Simulation summary

According to PBEsol, ZrTiN2 in P-6m2 has an electronic density of states near the Fermi level (within about 0.4 eV) of 0.297 states/eV per atom.

According to PBEsol, trigonal CoZnTe$_2$ in P-3m1 has a single-crystal elastic constant C13 of 68.56 GPa, a single-crystal elastic constant C33 of 121.2 GPa, a single-crystal elastic constant C44 of 39.36 GPa, an isotropic Poisson ratio (VRH) of 0.343, an aggregate compressional wave velocity V$_P$ of 4.040 km/s and an aggregate shear-wave velocity V$_S$ of 1.974 km/s.

According to PBEsol, tetragonal V$_2$ON in P4/mmm has a calculated band-gap energy of 0.00 eV.

At the PBEsol level, B$_\text{C}$ in tetragonal ZrNbCN in P4/mmm (under +3.6% of biaxial strain in the (001) plane (on the ordered crystal's own axes), 1 in 8) shows a unit-cell edge length a of 3.290 Å, a lattice constant c of 4.480 Å, a mean dopant-site bond length (CN = 6) of 2.311 Å and an atomic volume change ΔΩ/Ω$_0$ of 0.202 %.

According to HSE06, monoclinic YNbO$_4$ in P2/c has a calculated band-gap energy of 4.95 eV. In the lab, YNbO4 (C2/c) shows an optical gap of 4.3 eV (luminescence excitation spectrum).

At the r²SCAN level, In3GaAlPAs4 in Cm shows a volumetric mass density of 5.026 g/cc, an avg. NN distance r$_{NN}$ of 2.491 Å, a unit-cell edge length a of 21.64 Å, a b of 4.151 Å, a lattice constant c of 5.899 Å and an interaxial angle β in the conventional cell of 105.8 deg.

According to PBE, tetragonal InGa$_2$As$_3$ in I-4m2 (remark: doubtful) has a modulus of rigidity (Hill average) of 30.24 GPa, a VRH Young's modulus of 76.86 GPa, a single-crystal elastic constant C11 of 95.46 GPa, a single-crystal elastic constant C12 of 31.01 GPa, a single-crystal elastic constant C13 of 40.21 GPa and a single-crystal elastic constant C33 of 89.20 GPa.

At the HSE06@PBE level, the (11-20) surface of Na2PtC2 in P-3m1 (9.1 Å film) shows a calculated band-gap energy of 0.85 eV.

At the PBE level, the (111) surface of Mo in Im-3m (6.3 Å film) shows a work function φ of 3.92 eV. In the lab, it shows a work function of 4.3 eV (single crystal, (111) face, thermionic emission).

At the BLYP level, the hcp Pd(10-10) surface (9.6 Å film) shows an electronic density of states near the Fermi level (within about 0.2 eV) of 1.964 states/eV per atom.

According to SCAN, neutral Vac$_\text{S}$ (site 1 of 2) in trigonal Pt$_3$S$_2$Se$_4$ in P3m1 (36-atom cell, from the pure elements) (remark: doubtful: it includes the strain energy of another functional's geometry) has a ΔE$_f$ of 2.06 eV.

At the PBE+D3(BJ) level, a sheet of MoSSe in P-3m1 (5 layers) shows a cleavage energy of 0.57 J/m2.